| compound | space group | method | energy above hull [meV/atom] | cohesive energy [eV/atom] | density [g/cm³] | formation energy with spin-orbit coupling [eV/atom] |
|---|---|---|---|---|---|---|
| Ba1 P2 S8 Te1 | R-3, #148 | r2SCAN | 85 | 3.45 | 3.41 | -0.557 |